DFT results

## RuO(chd) adsorbed on Ru(10-15), chd: 1,3-cyclohexadiene
rev-vdW-DF2 results
remark: this method missed its lab check
formation energy ΔE_f with respect to solid ruthenium and gaseous CH4, H2O and H2: 3.61 eV

## Al impurity replacing Hf at the 180° DW on (100) in the polar o-phase (Pca2_1) of HfO2, with the tetragonal pattern kept and the polar layers in register, charge -1, defect at (0.5, 0, 0.5) of the non-polar parent's cell, one defect per 51 Å² of wall, wall moving with oxygen staying in its cation tetrahedron
PBEsol on r²SCAN+rVV10 geometries results
remark: not checked against measurements; the wall slides freely from some places; the fixed cell favours places midway through a step; depends on the cell's width; uncorrected for its images' field, which can attract the wall
overall DW propagation barrier across the defect site (easier direction): 0.747 eV
E_a for domain-wall motion past the defect (overall, hard direction): 0.750 eV

## I in place of one Mo atom 1.5 Å below the Si-terminated Mo3Si(110) surface, I relaxes off the site
rev-vdW-DF2 results
remark: this method missed its lab check on pure metals; metastable, as the impurity lies lower away from the site
incorporation energy of I in place of Mo (I supplied by gaseous HI minus ½ H2, displaced atom going to crystalline Mo): 1.61 eV
E_segr from a like site at 4.1 Å depth to this site (negative if exothermic): -3.36 eV

## wurtzite BeO (space group P63mc), Si on O's site
hybrid DFT (HSE06) results
remark: the host's gap may be too narrow
(+1/0) level relative to the valence band maximum: 4.84 eV
(+1/0) level's depth below the conduction band minimum: 4.72 eV
(0/-1) level relative to the valence band maximum: 5.72 eV
(0/-1) level's depth below the conduction band minimum: 3.84 eV
(-1/-2) level relative to the valence band maximum: 6.52 eV
(-1/-2) level's depth below the conduction band minimum: 3.05 eV

## neutral Na atom interacting with a neutral Cs atom in vacuum, lowest electronic state found, relative to the separate atoms
scalar-relativistic r²SCAN results
remark: not checked against measurements
interaction potential at an internuclear distance of 3.25 Å: -0.252 eV

## amorphous HfO2 with 6.7 OH per nm², reaction O-H* + Hf(NEtMe)4 → O-Hf(NEtMe)3* + HNEtMe (Hf(NEtMe)4 = tetrakis(ethylmethylamido)hafnium) at a full inhibitor layer of aniline (bound by aniline + OH* → C6H6N* + H2O; 4.2 per nm²), 1.19 nm² cell, gas at 10 Pa
transition-state theory on HSE06-D3(BJ)//r²SCAN+rVV10 results
remark: not checked against measurements; a surface atom is drawn up, over an unknown barrier; an unconfirmed saddle; crowded by its periodic images; one patch of a glass that a learned potential made; with estimated vibrations
Arrhenius activation energy for reaction from the adsorbed state (250 °C): 2.38 eV
log10[k(250 °C)/s⁻¹] for the adsorbed precursor state reacting: -13.6

## a-In–Ga–Zn–O with cation ratio In:Ga:Zn = 5:1:6, O atom (neighbours Zn at 2.00 Å (which has 3 O), In at 2.11 Å (5 O), Zn at 2.17 Å (5 O), In at 2.31 Å (6 O); 2.94 Å from the defect) at an O vacancy (charge +1; the missing O was bonded to 4 Zn; nearest metals Zn at 1.8 Å, Zn at 1.8 Å, Zn at 1.9 Å, Zn at 2.1 Å and Ga at 3.4 Å)
LAK on r²SCAN geometries results
remark: a learned potential made the glass; it may ionize in a larger cell; this form is never the stable one in HSE06
s-projected atomic spin population (PAW sphere): 0.004 electrons
p spin population ρ_p inside the atom's PAW sphere: 0.039 electrons

## the gas-phase ion-pair formation e⁻ + AsO2I → AsOI⁺ + O⁻ + e⁻
CCSD(T)//ωB97X-D3(BJ) results
remark: not checked against measurements
thermochemical threshold E_th(0 K): 11.18 eV

## gas-phase dissociative electron attachment e⁻ + Ta(SiMe3)F4 → Ta(SiMe3)F3⁻ + F
r²SCAN-D4//ωB97X-D3(BJ) results
remark: not checked against measurements
thermochemical threshold E_th(0 K): 5.24 eV

## gallium antimonide, Al_{Ga}, with the pure elements as reservoirs
hybrid DFT (HSE06) results
remark: an unsure finite-size correction; not checked against measurements
defect formation energy E^f for a mid-gap Fermi level: -0.05 eV
most stable charge state with the Fermi level at midgap: 0.00 e
defect formation energy at the valence band maximum (q = 0): -0.05 eV

## a-Si2N2O surface with 1.7 NH2 nm⁻², 3.4 OH nm⁻² and 3.4 NH nm⁻², BCl3 adsorbed, 1.18 nm² cell
transition-state theory on r²SCAN+rVV10 results
remark: not checked against measurements; includes a surface proton's move; one patch of a glass that a learned potential made; the slab has a lower form
Arrhenius activation energy E_a,des for desorption of the intact molecule, T = 250 °C: 1.47 eV
base-10 logarithm of the Arrhenius A factor for non-dissociative desorption in s⁻¹ at 250 °C: 17.9
log10 k_des (k_des in s⁻¹) for desorption of the intact molecule at 150 °C: 0.4
log10 k_des (k_des in s⁻¹) for desorption of the intact molecule at 250 °C: 3.7
log10 k_des (k_des in s⁻¹) for desorption of the intact molecule at 350 °C: 6.0
log10 k_des (k_des in s⁻¹) for desorption of the intact molecule at 450 °C: 7.6

## amorphous InGaZnO4 of low density (5.24 g/cm³), O atom (neighbours Ga at 1.93 Å (which has 4 O), In at 2.20 Å (5 O), In at 2.26 Å (5 O), In at 2.28 Å (5 O); 2.64 Å from the defect) at an O vacancy holding one H (charge -1; as H on metal; the missing O was bonded to 2 In and 1 Ga; nearest metals Ga at 1.8 Å, In at 2.2 Å, In at 2.5 Å, Ga at 3.2 Å and In at 3.5 Å)
HSE06 on r²SCAN geometries results
remark: such values missed their lab check; a learned potential made the glass; metals trap two of the electrons, and in HSE06 such forms are almost never as stable as charge +1; includes a lasting rearrangement of the glass; the sign means little, as η is near 1
C_Q(¹⁷O): 2.34 MHz
asymmetry η_Q of the quadrupole coupling tensor: 0.91

## oxygen-vacancy–hydrogen complex near the interface of an amorphous Al2O3 film on amorphous InGaZnO4, 0.7 Å into the amorphous InGaZnO4 from interface 2
hybrid DFT (HSE06) results
remark: one site in one model; the passivant doesn't stay bonded at the defect
total spin magnetisation in charge state +3: 0.00 Bohr magnetons
shortest bond distance from the H atom, to a neighbouring O, charge state +3: 0.965 Å
q_IAO(H), charge state +3: 0.38 e

## gaseous (di-sec-butylamino)silane (SiH3(NsBu2)), N atom (bonded to 2 C and Si), isolated molecule
r²SCAN on r²SCAN+rVV10 geometries results
ground-state Bader charge of N: -1.54 e
Bader charge on core-ionised N, counting the hole's positive charge: -1.34 e

## beta-Ga2O3 (space group C2/m), N on O's site, threefold (two tetrahedral Ga neighbors) O site, charge +1, N relaxed off the site, no free-carrier scattering, 1e20 defects/cm³, averaged over directions
PBEsol (partly with r²SCAN force constants) + T-matrix and Boltzmann transport results
remark: the same calculation in r2SCAN missed its lab check on dopants that give free carriers; the defect's scattering is probably a little low; probably a little high, from the phonon mesh
loss of lattice thermal conductivity (LTC) at 300 K: 11 %
increase in thermal resistivity at 300 K: 7.1 m K/kW

## cyclo-C(CHCH)CHCHCHCH adsorbed on Ir(211)
rev-vdW-DF2 results
shortest C–Ir bond length between adsorbate and surface: 2.09 Å
longest C–C bond in the adsorbed species: 1.50 Å